Calculated properties

HISS gives interstitial O in amorphous Ga2O3 (mean over sites) (remark: a learned potential made the glass; not checked against measurements, and a related check on crystals missed) a (0/2−) transition level below the conduction band of 2.09 eV and a (0/2−) transition level above the valence band of 2.52 eV.
HSE gives self-trapped holes (peroxide, charge state +2) in amorphous Ga-Zn-O (Ga:Zn = 1:1) (on atoms within a few Å of an O site at the top of the valence band, originally bonded to Zn at 1.89 Å, Zn at 1.90 Å, Zn at 1.91 Å) (remark: a learned potential made the glass; not checked against measurements, and a related check on crystals missed; one site in one model) a (2+/0) transition level below the conduction band of 2.42 eV and a (2+/0) transition level above the valence band of 0.43 eV.
DD-PBE0 gives interstitial O in amorphous In-Ga-Zn oxide (In:Ga:Zn = 5:1:6) (at a site where it rests at charge 0 as a peroxide ion, with O bonded to In at 2.17 Å, Zn at 2.21 Å, In at 2.55 Å, and O bonded to In at 2.13 Å, In at 2.38 Å, In at 2.41 Å) (remark: a learned potential made the glass; not checked against measurements, and a related check on crystals missed; one site in one model) a (0/2−) transition level below the conduction band of 0.83 eV and a (0/2−) transition level above the valence band of 2.00 eV.
r²SCAN gives a single F-for-O substitution in an amorphous oxide with cation composition In:Ga:Zn = 1:4:1 (at an O site originally bonded to Ga at 1.81 Å, Ga at 1.93 Å, Ga at 1.94 Å) (remark: a learned potential made the glass; not checked against measurements; one site in one model; the ion has left its site, so it's more like an interstitial near a neutral vacancy) a (+/−) transition level below the conduction band of -0.73 eV.